Simulation summary

| crystal | symmetry | case | functional | remark | result |
|---|---|---|---|---|---|
| NbMoTiVSi₄ | Pmm2, #25 | 1 + 1 superlattice | DFT-r2SCAN | - | D(E) averaged from about 0.4 eV below to about 0.4 eV above EF 0.507 states/eV per atom |
| Mg2Cu2SnSb | Pmn21 | 2 + 2 superlattice | DFT-r2SCAN | - | D(E) averaged from about 0.4 eV below to about 0.4 eV above EF 0.249 states/eV per atom |
| In₃NPSb | P3m1, #156 | - | DFT-PBE | - | D(E) averaged from about 0.4 eV below to about 0.4 eV above EF 0.213 states/eV per atom |
| WCrN₂ | P6₃/mmc, #194 | - | DFT-PBEsol | - | D(E) averaged from about 0.4 eV below to about 0.4 eV above EF 0.608 states/eV per atom |
| HfZnCd | Imma, #74 | 1 + 1 superlattice | DFT-PBEsol | doubtful: the average over energy may be far from the value at the Fermi level itself, and can even change the other way | D(E) averaged from about 0.4 eV below to about 0.4 eV above EF 0.922 states/eV per atom |
| Pb₂CSn | P3m1, #156 | - | revPBE | - | D(E) averaged from about 0.4 eV below to about 0.4 eV above EF 0.488 states/eV per atom |
| TaNbCN | Pmm2, #25 | 1 + 1 superlattice | DFT (LDA) | - | D(E) averaged from about 0.4 eV below to about 0.4 eV above EF 0.497 states/eV per atom |
| HfMoC2 | P-3m1 | - | DFT-r2SCAN | - | D(E) averaged from about 0.4 eV below to about 0.4 eV above EF 0.385 states/eV per atom |
| NbWSeSTe₂ | P3m1, #156 | 1 + 1 superlattice | PBE+D3(BJ) | doubtful | D(E) averaged from about 0.4 eV below to about 0.4 eV above EF 0.465 states/eV per atom |
| Sr₂TaSnO₆ | P4/mmm, #123 | - | SCAN | - | D(E) averaged from about 0.4 eV below to about 0.4 eV above EF 0.243 states/eV per atom |
| SrLaGe₄ | P6/mmm, #191 | 1 + 1 superlattice | DFT (LDA) | - | D(E) averaged from about 0.4 eV below to about 0.4 eV above EF 0.493 states/eV per atom |
| CoRhNi₂Cu₂ | P3m1, #156 | 1 + 1 superlattice | DFT-PBEsol | - | D(E) averaged from about 0.4 eV below to about 0.4 eV above EF 1.145 states/eV per atom; DOS spin polarization near EF -44.16 %; max. atomic spin moment ms 1.640 μ_B |
| HfZrCN | P-6m2, #187 | 2 + 2 superlattice | DFT-r2SCAN | - | D(E) averaged from about 0.4 eV below to about 0.4 eV above EF 0.245 states/eV per atom |
| LiMgBi | P4/nmm, #129 | - | DFT (LDA) | - | D(E) averaged from about 0.4 eV below to about 0.4 eV above EF 0.206 states/eV per atom |
| HfTiSiGe | Pm | - | DFT-r2SCAN | - | D(E) averaged from about 0.4 eV below to about 0.4 eV above EF 0.329 states/eV per atom |
| Li2VSeS | Cmm2 | 2 + 2 superlattice | SCAN | - | D(E) averaged from about 0.4 eV below to about 0.4 eV above EF 0.194 states/eV per atom; DOS spin polarization near EF 62.99 %; max. atomic spin moment ms 2.578 μ_B |
| ScAg₂Al | Fm-3m, #225 | - | LDA (VWN) | - | D(E) averaged from about 0.4 eV below to about 0.4 eV above EF 0.388 states/eV per atom |
| AgNi₂Sn | Pmm2, #25 | - | DFT (LDA) | - | D(E) averaged from about 0.4 eV below to about 0.4 eV above EF 0.644 states/eV per atom |
| ordered Si₀.₃₇₅Ge₀.₃₇₅Sn₀.₂₅ | Pm, #6 | 1 + 1 superlattice | rVV10 | - | D(E) averaged from about 0.4 eV below to about 0.4 eV above EF 0.114 states/eV per atom |
| HfZrMo₂N₄ | P-6m2, #187 | 2 + 2 superlattice | DFT-PBE | - | D(E) averaged from about 0.4 eV below to about 0.4 eV above EF 0.292 states/eV per atom |
| Al₂Ga₂N₂PAs | Pm, #6 | 1 + 1 superlattice | DFT-PBEsol | - | D(E) averaged from about 0.4 eV below to about 0.4 eV above EF 0.109 states/eV per atom |
| fluorite-type CoSi₂ | - | - | DFT-PBE | - | D(E) averaged from about 0.4 eV below to about 0.4 eV above EF 0.349 states/eV per atom |
| FeCo₃ | Pmm2, #25 | - | optB86b-vdW | - | D(E) averaged from about 0.4 eV below to about 0.4 eV above EF 1.275 states/eV per atom; DOS spin polarization near EF -45.78 %; max. atomic spin moment ms 2.426 μ_B |
| TiMoN₂ | P-6m2, #187 | - | DFT-PBEsol | - | D(E) averaged from about 0.4 eV below to about 0.4 eV above EF 0.335 states/eV per atom |
| Sc₂ZrAs₂S₂ | Pmmm, #47 | - | AM05 | - | D(E) averaged from about 0.4 eV below to about 0.4 eV above EF 0.359 states/eV per atom |
| SnPbZrRuO6 | R3m | 1 + 1 superlattice | DFT-PBEsol | - | D(E) averaged from about 0.4 eV below to about 0.4 eV above EF 0.339 states/eV per atom; DOS spin polarization near EF -59.42 %; max. atomic spin moment ms 1.039 μ_B |
| PtAu | Cmmm | 3 + 3 superlattice | DFT-PBEsol | - | D(E) averaged from about 0.4 eV below to about 0.4 eV above EF 0.726 states/eV per atom |
| rock-salt HfN | Fm-3m, #225 | - | DFT-PBE | - | D(E) averaged from about 0.4 eV below to about 0.4 eV above EF 0.305 states/eV per atom |
| PdPtNi₂Ge₄ | Pm, #6 | 1 + 1 superlattice | DFT-PBEsol | - | D(E) averaged from about 0.4 eV below to about 0.4 eV above EF 0.325 states/eV per atom |
| Lu₂Au₂SnGe | P3m1, #156 | 2 + 2 superlattice | DFT (LDA) | - | D(E) averaged from about 0.4 eV below to about 0.4 eV above EF 0.171 states/eV per atom |
| AgAuCuIn | Pmm2, #25 | 1 + 1 superlattice | DFT (LDA) | - | D(E) averaged from about 0.4 eV below to about 0.4 eV above EF 0.290 states/eV per atom |
| WAs | P6₃mc, #186 | - | revPBE | - | D(E) averaged from about 0.4 eV below to about 0.4 eV above EF 0.954 states/eV per atom |